DFT results

Calculations on tetragonal NbK2FrO4 (100) in I-42m, tetragonal (6.5 Å thick film) with r²SCAN yield an electron affinity χ of 1.7 eV. Calculations on hexagonal PdY2As2 in P6_3mc, hexagonal with PET-OMat-S (machine-learned potential) yield an incompressibility of 86 GPa. Calculations on orthorhombic MnZrGe (010) in Pnma, orthorhombic (5.6 Å thick film) with vdW-DF-C09 yield a magnetic moment per atom of 0.7 μ_B/atom. Calculations on tetragonal ordered Ba0.5Ca0.5AgSF in P4mm, tetragonal with DD-r2SCANH yield a theoretical electronic band gap of 2.8 eV. With r²SCAN, we obtain for tetragonal MnKCl3 (100) in P4/mbm, tetragonal (6.9 Å thick film) (remark: not the ground state) an IP of 5.5 eV. Calculations on trigonal Al2AgAu2Ca (11-20) in P-3m1, trigonal (6.6 Å thick film) with PBEsol yield a work function Φ of 4.2 eV. With PBEsol, we obtain for Rb substituting for Cs in Cs2NaErF6 in I4/mmm (1 in 6) (remark: not the ground state) a largest local spin magnetic moment μ_spin of 2.896 μB. With PBEsol, we obtain for tetragonal ordered Cu2Si0.25Ge0.75 in I4mm, tetragonal an electronic DOS in a window of about ±0.4 eV centered on the Fermi energy of 0.330 states/eV per atom and a mixing enthalpy with respect to P4/nmm Cu2Ge and P4/nmm Cu2Si of 3.566 meV/atom. With r²SCAN, we obtain for a neutral Bi-site vacancy in rhombohedral BiCa2I in R-3m, rhombohedral (28-atom simulation cell) a mean outward NN displacement Δr around the defect of -0.061 Å and a max. displacement of host atoms of 0.073 Å. With r²SCAN, we obtain for As substituting for Sb in Hf3Sb in P1 (1 in 8) a ΔE_sub of -1.0 eV. Calculations on cubic Al7Cr in Fm-3m, cubic with PBEsol+SOC yield an electronic DOS in a window of about ±0.4 eV centered on the Fermi energy of 0.513 states/eV per atom, a largest local spin magnetic moment μ_spin of 2.667 μB and a largest magnitude of the atomic orbital moment μL of 0.010 μB. Calculations on tetragonal AgRbI2 in I-4m2, tetragonal with r2SCAN+rVV10 yield a theoretical maximum bandgap in the neighbourhood of the Fermi energy of 2.773 eV and a theoretical energy separation between the highest filled and lowest empty states of 2.773 eV. With HSE06, we obtain for cubic Nb4SbSe8 in F-43m, cubic a theoretical electronic band gap of 0.0 eV. With r²SCAN, we obtain for hexagonal Bi2SrO6 in P6_3/mcm, hexagonal a theoretical electronic band gap of 1.6 eV. In experiments on Bi2SrO6 (P-31m), the optical gap is 1.93 eV (diffuse reflectance). With MVS, we obtain for a neutral Sn vacancy in SnGe5C2 in P1 (32-atom cell) an electronic DOS in a window of about ±0.4 eV centered on the Fermi energy of 0.139 states/eV per atom. Calculations on neutral interstitial Al in monoclinic AlInS3 in C2/m, monoclinic (relative to the pure elements, supercell of 30 atoms) with LDA (remark: doubtful: it includes the strain energy of another functional's geometry) yield a defect formation enthalpy ΔHf of -1.3 eV. With PET-OMat-S (machine-learned potential), we obtain for hexagonal ZnPtSr in P-62m, hexagonal a lowest optical phonon frequency at Γ (imaginary shown as negative) of 37.40 1/cm. Calculations on monoclinic Pt4MoHfSi6 in Pm, monoclinic with LDA yield an electronic DOS in a window of about ±0.4 eV centered on the Fermi energy of 0.284 states/eV per atom. Calculations on triclinic Cd3K3OCl8 in P1, triclinic (pair in the middle configuration) with r²SCAN yield a net spin magnetic moment per cell of 2 μB and a largest local spin magnetic moment μ_spin of 0.743 μB. Calculations on the (001) surface of Zr2Sn in Pnma (9.1 Å film) with PBEsol yield an electronic DOS in a window of about ±0.2 eV centered on the Fermi energy of 1.121 states/eV per atom. With r²SCAN, we obtain for a neutral Ba-on-Mn antisite defect in tetragonal Zn2MnBa2As2O2 in I4/mmm, tetragonal (relative to the pure elements, supercell of 36 atoms) a defect formation enthalpy ΔHf of -0.2 eV. With HISS, we obtain for hexagonal TlBaSb (10-10) in P6_3mc, hexagonal (4.2 Å thick film) an IP of 3.9 eV. With PBEsol, we obtain for hexagonal GaTi4C2As (11-20) in P-6m2, hexagonal (4.6 Å thick film) a work function Φ of 3.9 eV. Calculations on neutral interstitial Rh in cubic Rh3La4 in I-43d, cubic (28-atom simulation cell) with HSE06 (remark: doubtful: the average over energy may be far from the value at the Fermi level itself, and can even change the other way) yield an electronic DOS in a window of about ±0.4 eV centered on the Fermi energy of 0.469 states/eV per atom. Calculations on Te on the I site (site 1 of 2) in orthorhombic H2I3 in Fdd2, orthorhombic (1 out of 18) with optPBE-vdW (remark: doubtful) yield an electronic DOS in a window of about ±0.4 eV centered on the Fermi energy of 0.236 states/eV per atom. With LC-ωPBE, we obtain for a neutral Cs vacancy (site 1 of 2) in Cs2NaVF6 in R-3m (40-atom cell) (remark: doubtful) a theoretical maximum bandgap in the neighbourhood of the Fermi energy of 4.757 eV. With PET-OMat-S (machine-learned potential), we obtain for monoclinic Mg6TeSe5 in C2/m, monoclinic an incompressibility of 55 GPa. With r²SCAN, we obtain for cubic Al (001) in P4_132, cubic (8.7 Å thick film) a work function Φ of 4.2 eV. In experiments on Al (fcc, Fm-3m), the work function is 4.41 eV ((001) face). Calculations on orthorhombic InPt6Mg5 in Immm, orthorhombic with PBEsol yield an incompressibility of 145 GPa. With HSE06, we obtain for hexagonal AlGa2Sb3 (10-10) in P6_3mc, hexagonal (3.7 Å thick film) a mean distance to the closest neighbouring atom of 2.622 Å, a separation of the film's two opposite outermost atomic planes of 2.029 Å and a shortest interatomic distance d_min of 2.618 Å. Calculations on ZrFeNiSi2 in I-4m2 with PBEsol yield an elastic stiffness coefficient c33 of 329.6 GPa, an elastic stiffness coefficient c44 of 115.5 GPa, a ν_VRH of 0.263, a speed of sound (longitudinal, polycrystalline) of 7.209 km/s, a polycrystalline shear wave velocity of 4.085 km/s and a Debye temperature (elastic) of 570.5 K. With r2SCAN+rVV10, we obtain for Mn2SSe2 in R-3m a magnetic moment per atom of 1.6 μ_B/atom.